First-principles data

Formula, Space group, System, Method, Remark, Result
orthorhombic IrPt, No. 51, -, r2SCAN, doubtful, average band velocity magnitude at EF 3.229 10⁵ m/s
cubic ZrIrPdAl, No. 216, -, HSE06, -, calculated VBM–CBM gap 0.00 eV
tetragonal SrPbSSe, No. 123, -, TPSSh, -, calculated VBM–CBM gap 1.43 eV
trigonal SrPb2Se3, No. 164, -, PBEsol, doubtful, "orientationally averaged electronic relative permittivity εr,∞ 11.13; κl,avg (300 K) 1.292 W/mK; 300 K lattice thermal conductivity (LTC) transverse to the c axis 1.277 W/mK; c-axis phonon thermal conductivity κph at room temperature 1.322 W/mK; average lattice thermal conductivity of the isotopically pure crystal at room temperature 1.296 W/mK; long-wavelength index of refraction (isotropic average) 3.336"
tetragonal BaPtSn3, No. 107, -, r²SCAN+SOC, -, average volume per atom 27.1 A^3/atom
monoclinic Cd2Pb2SeS3, No. 5, -, PBEsol, -, "lowest zone-center optical phonon frequency (negative if imaginary) 42.17 1/cm; orientationally averaged electronic relative permittivity εr,∞ 14.79; long-wavelength index of refraction (isotropic average) 3.845"
rhombohedral tin sesquiselenide, No. 166, -, r2SCAN, -, density of states within about 0.2 eV of the Fermi energy 0.353 states/eV per atom
rhombohedral BiAs3S2Te4, No. 160, -, r²SCAN+D3(BJ), -, calculated VBM–CBM gap 0.42 eV
trigonal ZrSnS2Te2, No. 156, -, r²SCAN+D3(BJ)+SOC, -, average volume per atom 27.3 A^3/atom
cubic MgIrRhAl, No. 216, -, rev-vdW-DF2, -, lowest zone-center optical phonon frequency (negative if imaginary) 173.8 1/cm
rhombohedral Ta2VMoC4, No. 160, -, r2SCAN, -, density of states within about 0.2 eV of the Fermi energy 0.399 states/eV per atom
rhombohedral In3Al4P7, No. 160, -, PET-OMAD-S (machine-learned potential), without LO-TO splitting, highest optical phonon frequency at Γ 450 1/cm
cubic LiTiRhPb, No. 216, -, LDA (VWN), doubtful, mh* (harmonic average over directions) 0.963 m_e
trigonal dititanium nitride, No. 164, -, WC, -, density of states within about 0.2 eV of the Fermi energy 1.076 states/eV per atom; average band velocity magnitude at EF 2.119 10⁵ m/s
monoclinic LuH2S2Cl, No. 11, -, mBJ, -, calculated minimum direct band gap 3.738 eV
rhombohedral Ni6In5Sn, No. 155, +1.5% shear strain between [0001] and [1-100], r2SCAN, -, calculated VBM–CBM gap 0.00 eV